DFT results

r²SCAN+D4 predicts that ordered In0.75Ga0.25Sb [#160] has a density of states within about 0.2 eV of the Fermi level of 0.029 states/eV per atom.
PBE gives Zn2SO [#8] (under +3% shear between [001] and [100]) a hole mass (harmonic mean over directions) of 0.457 m_e.
PBE gives Ni2SO [#123] (remark: doubtful) a density of states within about 0.2 eV of the Fermi level of 0.800 states/eV per atom, a mean Fermi velocity of 4.723 10⁵ m/s, a shear modulus (Hill average) of 45.30 GPa, a Young's modulus (Hill average) of 124.3 GPa, an elastic constant C11 of 219.0 GPa and an elastic constant C12 of 162.8 GPa.
MACE-MPA-0 (machine-learned potential) gives TaZrGe2 [#123] an elastic constant C44 of 31.24 GPa, a Poisson's ratio (Hill average) of 0.300, a longitudinal speed of sound in a polycrystal of 4.866 km/s, a transverse speed of sound in a polycrystal of 2.599 km/s and an elastic Debye temperature of 324.5 K.